DFT results

formula, space group, system, theory, remark, result, lab value
ordered Ge0.6Si0.4, "R-3m, #166", +2.4% equibiaxial strain in (0001), PBEsol, -, perpendicular strain ε_⊥ along the (0001) normal -0.889 %, -
B2NP, Cm, +1.5% biaxial strain in the (001) plane, PBEsol, -, m_e* 0.45 mₑ, -
NbBGe2, R3m, at 20 GPa, PBEsol, -, atomic volume 13.3 Å3/atom, -
YCrO3, R-3c, -, HSE06, -, calculated E_g 4.52 eV, -
cubic SrMoO3, Pm-3m, -, PBE+SOC, -, density of states within about 0.2 eV of the Fermi energy 0.378 states/eV per atom, -
La2NiMnS6, Fm-3m, -, PBEsol, -, atomic volume 18.4 Å3/atom, -
RuNiAl2, "P4/mmm, #123", +3% equibiaxial strain in (001), PBEsol, -, density of states within about 0.2 eV of the Fermi energy 0.343 states/eV per atom; average Fermi velocity 5.390 10⁵ m/s; total energy per atom referenced to zero strain 22.90 meV/atom; average in-plane stress (tensile positive) 9.801 GPa, -
InB5N4P2, "P3m1, #156", -, PET-MAD-S 1.6 (machine-learned potential), doubtful: it includes the strain energy of another functional's geometry, ΔH_f 0.08 eV per atom, -
TiS2, "P-3m1, #164", +1.5% equibiaxial strain in (0001), r2SCAN+rVV10, doubtful, density of states within about 0.2 eV of the Fermi energy 0.083 states/eV per atom, -
CoAg2, "P-3m1, #164", -, revPBE, not the ground state, density of states within about 0.2 eV of the Fermi energy 0.847 states/eV per atom; average Fermi velocity 3.894 10⁵ m/s; electron spin polarization in an energy window around E_F -67.48 %; highest spin magnetic moment among all atomic sites 1.764 μ_B, -
Mn4AuZn3, "P4/mmm, #123", "uniaxial ε_[100] = +1%, ε_⊥ = 0", LDA (VWN), -, net spin moment 1.68 Bohr magnetons per atom, -
L12 Ni3Ge, "Pm-3m, #221", -, LDA, -, ΔH_f -0.33 eV per atom, formation enthalpy -117 kJ/mol